DFT results

transition-state theory on optB88-vdW//r2SCAN+rVV10 run on clean (100) surface of TiN, H2 adsorbed on a full inhibitor layer of 1,3-dimethylimidazol-2-ylidene (bound by IMe → C5H7N2* + ½ H2; 3.4 per nm²), 1.78 nm² surface unit cell, gas-phase pressure of 10 Pa (remark: r2SCAN+rVV10 missed its lab check on layers' densities and losses) finished: log10 of the equilibrium fractional coverage by the intact molecule at 250 °C, ignoring reactions = -7.6
optB88-vdW//r2SCAN+rVV10 run on Si0.5Ge0.5(100), with OH on each dimer's Si and H on its Ge, on alternate sides of the row, reaction O-[C3H9Si]* + HfCl4 → O-HfCl3* + [C3H9Si]Cl at a full inhibitor layer of (dimethylamino)trimethylsilane (bound by SiMe3(NMe2) + H* → SiC3H9* + C2H7N; 3.3 per nm²), less one molecule per cell,, 1.22 nm² cell (remark: not checked against measurements; one random arrangement of the alloy) finished: apparent activation energy relative to the separated reactants = 1.07 eV, activation energy from the adsorbed state = 2.22 eV, E(adsorbed products) − E(separated reactants) = 0.10 eV, energy of the separated products relative to the separated reactants = -0.02 eV
r2SCAN+rVV10 run on clean Cu(111) surface, HfCl4 adsorbed on a full inhibitor layer of diethyl disulfide (bound by Et2S2 → 2 C2H5S*; 2.7 per nm²), A = 1.48 nm² per cell finished: d(Cl_ads–Cu_surf), shortest = 2.48 Å, shortest Hf–S distance between the molecule and an inhibitor (Hf in the molecule, S in the inhibitor) = 2.66 Å, height of the precursor Hf atom above the topmost heavy atom of the undisturbed layer = -0.7 Å, total Bader charge of the adsorbed molecule = -0.18 e
transition-state theory on optB88-vdW//r2SCAN+rVV10 run on bare Ru(0001), bis(acetylacetonato)dicarbonylruthenium adsorbed on a full inhibitor layer of butanethiol (bound by BuSH → C4H9S* + ½ H2; 5.7 per nm²), less one molecule per cell,, 1.57 nm² cell (remark: not checked against measurements; with estimated vibrations) finished: molecular desorption activation energy from the local Arrhenius slope at 250 °C = 0.95 eV, log10[k_des,mol (s⁻¹)] at 150 °C = 7.4, log10[k_des,mol (s⁻¹)] at 250 °C = 9.5, log10[k_des,mol (s⁻¹)] at 350 °C = 11.0
transition-state theory on rev-vdW-DF2//r2SCAN+rVV10 run on clean W(110) surface, reaction Ru(tmm)(CO)3 → C7H5O3Ru* + H* (by C-H scission; Ru(tmm)(CO)3 = tricarbonyl(trimethylenemethane)ruthenium) at a full inhibitor layer of pyridine (bound by pyridine → C5H4N* + ½ H2; 4.7 per nm²), less one molecule per cell,, 1.48 nm² surface unit cell, gas-phase pressure of 10 Pa (remark: not checked against measurements; the inhibitors move aside, over an unknown barrier; the top may be a constrained point on the way into the layer; with estimated vibrations) finished: Arrhenius activation energy at 250 °C, relative to the adsorbed state = 0.49 eV, log10 of the first-order rate constant for reaction of the adsorbed species, in s⁻¹, at 250 °C = 5.6, log10(k_−1/s⁻¹) for the reverse step at 250 °C = 5.1, log10 of the fraction of impinging molecules that react at 250 °C = -6.5
transition-state theory on optB88-vdW//r2SCAN+rVV10 run on hydroxylated monoclinic HfO2(-111), with 2.3 terminal OH and 2.3 bridging OH per nm², reaction O-H* + RuO4 → O-RuO3(OH)*, 1.31 nm² cell, gas at 10 Pa (remark: r2SCAN+rVV10 missed its lab check on sticking probabilities; a lower path may exist; other bonds change too; the reference surface relaxed to a lower form; the surface rearranged as it relaxed) finished: log10(k_−1/s⁻¹) for the reverse step at 250 °C = 6.9
transition-state theory on r2SCAN+rVV10 run on a-Al₂O₃ surface covered with fluorine at 7.2 atoms/nm², reaction MoCl5 → MoCl4* + Cl*, 1.11 nm² surface unit cell, gas-phase pressure of 10 Pa (remark: this method missed its lab check on sticking probabilities; includes a rearrangement of the surface; one patch of a glass that a learned potential made; the adsorbed molecule has a nearly broken bond; the saddle may be that of another motion; the slab has a lower form; with estimated vibrations) finished: log10 of the prefactor of the reaction from the adsorbed state in s⁻¹ at 250 °C = 12.1, log10 of the first-order rate constant for reaction of the adsorbed species, in s⁻¹, at 250 °C = -0.3
HSE06-D3(BJ)//r2SCAN+rVV10 run on methylated amorphous SiO₂ with 2.8 × 10¹⁴ Si-CH₃/cm² and 1.4 × 10¹⁴ OH/cm² (SiOCH model), reaction O-H* + Cu(hfac)2 → O-Cu(hfac)* + Hhfac (Cu(hfac)2 = bis(hexafluoroacetylacetonato)copper), A = 2.90 nm² per cell (remark: not checked against measurements; one patch of a glass that a learned potential made; the slab may have a lower form) finished: energy of the separated products relative to the separated reactants = 0.37 eV
transition-state theory on rev-vdW-DF2//r2SCAN+rVV10 run on non-crystalline Si₃N₄ with 4.3 surface NH₂ and 4.3 surface NH per square nanometer, reaction N-H* + MoCl5 → N-MoCl4* + HCl at a full inhibitor layer of phenol (bound by phenol → C6H5O* + H*; 1.7 per nm²), less one molecule per cell,, 1.16 nm² surface unit cell, gas-phase pressure of 10 Pa (remark: not checked against measurements; its edge-sharing tetrahedra may be unusually reactive; its electronic state is in doubt; one patch of a glass that a learned potential made; the slab has a lower form; with estimated vibrations) finished: Arrhenius activation energy at 400 °C, relative to the adsorbed state = 0.66 eV, log10 of the first-order rate constant for reaction of the adsorbed species, in s⁻¹, at 400 °C = 8.3
transition-state theory on HSE06-D3(BJ)//r2SCAN+rVV10 run on amorphous MoO3 with 4.1 OH per nm² (a model of molybdenum's native oxide), carrying the product of O-H* + MoO2Br2 → O-MoO2Br* + HBr, reaction MoO2Br* + H2 → MoHO2* + HBr, 1.46 nm² cell, gas at 10 Pa (remark: not checked against measurements; one patch of a glass that a learned potential made; the precursor's own reaction is doubtful) finished: Arrhenius activation energy at 250 °C, relative to the adsorbed state = 1.22 eV, log10 of the first-order rate constant for reaction of the adsorbed species, in s⁻¹, at 250 °C = -2.3, log10(k_−1/s⁻¹) for the reverse step at 250 °C = 9.8, Arrhenius activation energy of the gaseous product's desorption step, 250 °C = 0.27 eV, log10 of the desorption rate constant of the gaseous product in s⁻¹ at 250 °C = 12.2, log10 of the fraction of impinging molecules that react at 250 °C = -14.3
transition-state theory on r2SCAN+rVV10 run on model Ru native oxide: disordered RuO₂ overlayer on Ru(0001), 3.8 OH per nm², MoCl5 adsorbed on a full inhibitor layer of butanethiol (bound by BuSH + OH* → C4H9S* + H2O; 3.8 per nm²), A = 1.57 nm² per cell (remark: not checked against measurements; one patch of a glass that a learned potential made; the adsorbed precursor is ionized, so this holds only at about one per cell; with estimated vibrations) finished: molecular desorption activation energy from the local Arrhenius slope at 400 °C = 1.16 eV, log10 of the frequency factor for molecular desorption in s⁻¹ at 400 °C = 16.8, log10[k_des,mol (s⁻¹)] at 250 °C = 5.6, log10[k_des,mol (s⁻¹)] at 400 °C = 8.2, log10[k_des,mol (s⁻¹)] at 550 °C = 9.7